{"compound": "2H-molybdenum disulfide", "space_group": "P6_3/mmc", "system": "fluorine substituting for sulfur (FS), 2H polytype, at the measured lattice, charge +1, atom: Mo with 1 F at 2.21 Å and 5 S at 2.38 to 2.39 Å, 2.2 Å from the defect", "method": "r2SCAN ΔSCF", "remark": "such values missed their lab check, which had only other elements", "ΔE_B(Mo 3d) relative to the perfect crystal [eV]": 0.70, "initial-state component of the molybdenum 3d XPS chemical shift, referenced to the defect-free host [eV]": 0.75, "core-hole screening component of the molybdenum 3d XPS chemical shift vs. the defect-free crystal [eV]": -0.05}